## B2 PdAl
SG4 results
formation energy: -0.89 eV/atom
measured: PdAl (phase not stated): formation enthalpy -39 kcal/mol (298 K)

## Fe3Co2Ir2Cu [P4mm], 1/1 SL
DFT-PBEsol results
formation energy: 0.05 eV/atom

## MgZnC [R-3m], 4/4 SL
SevenNet-l3i5 (machine-learned potential) results
formation energy: 0.33 eV/atom

## ScAlTe3 [Imm2], 1/1 SL
DFT-HSE06 results
formation energy: -0.82 eV/atom